## Pt4Si (space group Cmmm, no. 65)
r2SCAN meta-GGA results
surface energy of the most stable facet and termination: 1.67 J/m2
Φ (lowest-energy face, lowest-energy termination): 5.58 eV

## C11b tungsten disilicide
r2SCAN meta-GGA results
surface energy of the most stable facet and termination: 2.45 J/m2

## TaSe4 (space group P4/mcc, no. 124)
r2SCAN+rVV10 results
surface energy of the most stable facet and termination: 0.20 J/m2
Φ (lowest-energy face, lowest-energy termination): 5.19 eV

## NbMnPd6 (space group P4/mmm, no. 123)
r2SCAN meta-GGA results
surface energy of the most stable facet and termination: 1.50 J/m2
Φ (lowest-energy face, lowest-energy termination): 4.42 eV

## Pt7SnSb2 (space group I4/mmm)
r2SCAN meta-GGA results
surface energy of the most stable facet and termination: 0.12 J/m2
Φ (lowest-energy face, lowest-energy termination): 4.42 eV

## YB (space group R-3m, no. 166)
r2SCAN+rVV10 results
surface energy of the most stable facet and termination: 1.05 J/m2
Φ (lowest-energy face, lowest-energy termination): 3.91 eV

## PtSbSe (space group P213, no. 198)
r2SCAN+rVV10 results
surface energy of the most stable facet and termination: 0.62 J/m2
Φ (lowest-energy face, lowest-energy termination): 4.91 eV

## Sc3Mg4Al (space group P4mm, no. 99)
r2SCAN meta-GGA results
surface energy of the most stable facet and termination: 1.02 J/m2

## TiAl2Si (space group I4/mmm, no. 139)
r2SCAN meta-GGA results
surface energy of the most stable facet and termination: 1.28 J/m2
Φ (lowest-energy face, lowest-energy termination): 4.26 eV

## PdAuSn2 (space group P-3m1, no. 164)
r2SCAN meta-GGA results
surface energy of the most stable facet and termination: 0.79 J/m2
Φ (lowest-energy face, lowest-energy termination): 4.24 eV

## Zr2Co2In (space group P4/mbm, no. 127)
r2SCAN+rVV10 results
surface energy of the most stable facet and termination: 1.63 J/m2
Φ (lowest-energy face, lowest-energy termination): 4.39 eV

## SrCe2Cu4Ge4 (space group Immm, no. 71)
r2SCAN+rVV10 results
surface energy of the most stable facet and termination: 1.12 J/m2

## La4Te2Cl3 (space group P-3m1)
r2SCAN+rVV10 results
surface energy of the most stable facet and termination: 0.12 J/m2
Φ (lowest-energy face, lowest-energy termination): 3.34 eV

## AuSbTe (space group C2/c, no. 15)
r2SCAN+rVV10 results
surface energy of the most stable facet and termination: 0.40 J/m2

## HfGeSe (space group P4/nmm, no. 129)
DFT (PBEsol) results
surface energy of the most stable facet and termination: 0.39 J/m2
Φ (lowest-energy face, lowest-energy termination): 4.60 eV

## cubic Laves phase lanthanum dialuminide (space group Fd-3m, no. 227)
r2SCAN meta-GGA results
surface energy of the most stable facet and termination: 0.99 J/m2
Φ (lowest-energy face, lowest-energy termination): 2.97 eV

## ThAl4Si2 (space group Cmmm, no. 65)
r2SCAN+rVV10 results
surface energy of the most stable facet and termination: 1.18 J/m2
Φ (lowest-energy face, lowest-energy termination): 4.39 eV

## RhGeTe4 (space group C2/m, no. 12)
r2SCAN+rVV10 results
surface energy of the most stable facet and termination: 0.23 J/m2
Φ (lowest-energy face, lowest-energy termination): 4.94 eV

## Ir4Ge (space group Cmmm)
r2SCAN meta-GGA results
surface energy of the most stable facet and termination: 0.85 J/m2
Φ (lowest-energy face, lowest-energy termination): 5.00 eV

## Sc5GeTe4 (space group I4/m, no. 87)
r2SCAN+rVV10 results
surface energy of the most stable facet and termination: 0.59 J/m2

## Hf2S (space group P63/mmc)
r2SCAN meta-GGA results
surface energy of the most stable facet and termination: 1.47 J/m2
Φ (lowest-energy face, lowest-energy termination): 4.93 eV

## TiAuAl2 (space group P4/mmm)
r2SCAN meta-GGA results
surface energy of the most stable facet and termination: 1.24 J/m2
Φ (lowest-energy face, lowest-energy termination): 4.96 eV

## Sb8Te3 (space group R-3m)
r2SCAN+rVV10 results
surface energy of the most stable facet and termination: 0.15 J/m2
Φ (lowest-energy face, lowest-energy termination): 4.49 eV

## Zr5Sb3 (space group P63/mcm)
r2SCAN meta-GGA results
surface energy of the most stable facet and termination: 0.80 J/m2